Computed values

* fluorite CaF2(110)/cubic AgCl(110), fit 3: r2SCAN+rVV10 work of separation 0.742 J/m², shortest distance across 2.42 Å, interface dipole -2.48 eV
* antifluorite Mg2Si(110)/cubic PbTe(100): r2SCAN+rVV10 work of separation 0.737 J/m², shortest distance across 2.61 Å, interface dipole -0.0224 eV
* hexagonal Zr3Al3C5(0001)/orthorhombic SrSnO3(010): r2SCAN+rVV10 (remark: this method failed a lab check: work of separation) work of separation 3.06 J/m²
* F-43m CdTe(110) on P-3m1 CaMg2N2(10-11), fit 3: r2SCAN+rVV10 work of separation 0.508 J/m², shortest distance across 2.35 Å, interface dipole 1.70 eV
* cubic ScAl3(111)/fluorite CaF2(111): r2SCAN+rVV10 (remark: this method failed a lab check: work of separation) work of separation 0.464 J/m²
* fcc Rh(100)/monoclinic HfO2(10-1): r2SCAN+rVV10 (remark: this method failed a lab check: work of separation) work of separation 1.64 J/m²
* bcc Ta(110)/cubic ScPt3(111), fit 4: r2SCAN+rVV10 work of separation 4.92 J/m², shortest distance across 2.53 Å, contact potential -0.0950 eV
* tetragonal KAlF4(001)/spinel ZnAl2S4(100): r2SCAN+rVV10 work of separation 0.160 J/m², shortest distance across 3.05 Å, interface dipole -0.482 eV
* Fm-3m ScS(100) on Pm-3m TbHg(100): r2SCAN+rVV10 work of separation 2.15 J/m², shortest distance across 2.66 Å, contact potential -0.661 eV
* fcc Pt(111)/hexagonal WN(0001), fit 2: r2SCAN+rVV10 work of separation 6.78 J/m², shortest distance across 2.64 Å, contact potential 0.504 eV
* P42/mnm IrO2(101) on P63/mmc Tm(10-10), fit 3: r2SCAN+rVV10 work of separation 6.06 J/m², shortest distance across 2.07 Å, contact potential 1.81 eV
* rhombohedral Sr3P2O8(0001)/cubic AlP(110): r2SCAN+rVV10 work of separation 0.277 J/m², shortest distance across 3.21 Å, interface dipole -0.514 eV
* hexagonal PbI2(0001)/rhombohedral Ca2AsI(0001): r2SCAN+rVV10 work of separation 0.129 J/m², shortest distance across 4.05 Å, interface dipole 0.0683 eV
* monoclinic Ga2O3(100)/zinc-blende BeTe(110): r2SCAN+rVV10 work of separation 0.294 J/m², shortest distance across 1.62 Å, interface dipole -0.551 eV
* cubic TaN(100)/rhombohedral RbDyS2(10-14): r2SCAN+rVV10 (remark: this method failed a lab check: work of separation) work of separation 0.887 J/m²
* hexagonal Nb2AlC(0001)/rhombohedral GaF3(0001), fit 2: r2SCAN+rVV10 (remark: this method failed a lab check: work of separation) work of separation 3.00 J/m²
* cubic Fe(111)/D03 Fe3Si(111), fit 2: r2SCAN+rVV10 work of separation 6.48 J/m², shortest distance across 2.42 Å, contact potential -0.00531 eV
* Ir(001)/rhombohedral perovskite-structured LaAlO3(10−10) interface: r2SCAN+rVV10 (remark: this method failed a lab check: a work of adhesion's change between two substrates) work of separation 1.36 J/m², work of adhesion (at most twice the metal's surface energy) 1.36 J/m², contact angle 128 degrees
* tetragonal BaNb7O9(001)/cubic NaBr(100): r2SCAN+rVV10 (remark: this method failed a lab check: work of separation) work of separation 0.965 J/m²
* hexagonal ScB2(11-20)/hexagonal GaN(11-20): r2SCAN+rVV10 (remark: this method failed a lab check: work of separation) work of separation 2.94 J/m²
* tetragonal TiAl3(101)/hexagonal InN(0001)B, fit 2: r2SCAN+rVV10 (remark: this method failed a lab check: work of separation) work of separation 3.75 J/m²
* tetragonal BaWO4(001)/orthorhombic AlInN2(100) [wurtzite (11-20)]: r2SCAN+rVV10 work of separation 1.82 J/m², shortest distance across 1.82 Å, interface dipole -0.958 eV
* Im-3m K(110) on Pm-3m NdCd(110), fit 2: r2SCAN+rVV10 work of separation 0.640 J/m², shortest distance across 3.40 Å, contact potential -1.11 eV
* cubic RbCl(100)/orthorhombic RbO(011): r2SCAN+rVV10 work of separation 0.272 J/m², shortest distance across 3.12 Å, interface dipole 0.601 eV
* cubic ZnS(100)/monoclinic AlGa3N4(010) [wurtzite (11-20)]: r2SCAN+rVV10 work of separation 1.67 J/m², shortest distance across 1.92 Å, interface dipole -0.605 eV
* rhombohedral Al2O3(01-12)/orthorhombic BaSi2O5(100): r2SCAN+rVV10 work of separation 0.771 J/m², shortest distance across 1.88 Å, interface dipole 3.30 eV
* P-4m2 AlGaAs2(100) [zincblende (110)] on Fm-3m Mg2Sn(110): r2SCAN+rVV10 work of separation 0.822 J/m², shortest distance across 2.60 Å, interface dipole 0.640 eV
* trigonal MgBr2(0001)/trigonal CaZn2P2(0001): r2SCAN+rVV10 work of separation 0.286 J/m², shortest distance across 3.04 Å, interface dipole -0.905 eV
* δ-NbN(100)/C15 MgCu2(100): r2SCAN+rVV10 work of separation 1.76 J/m², shortest distance across 2.02 Å, contact potential -1.40 eV
* R-3m PdCoO2(01-15) on Fm-3m NdSb(100): r2SCAN+rVV10 work of separation 2.10 J/m², shortest distance across 2.31 Å, contact potential 0.323 eV
* fcc Au(111)/chalcopyrite-type CuPN2(110): r2SCAN+rVV10 (remark: this method failed a lab check: work of separation) work of separation 1.40 J/m²
* tetragonal MgF2(100)/tetragonal XeF2(110): r2SCAN+rVV10 work of separation 0.313 J/m², shortest distance across 2.11 Å, interface dipole 1.62 eV